First-principles data

Crystal, Space group, Method, Incompressibility [GPa]
perovskite praseodymium chromite, -, r2SCAN+U, 189
Cu6Zn2Ga, C2/m, r²SCAN, 141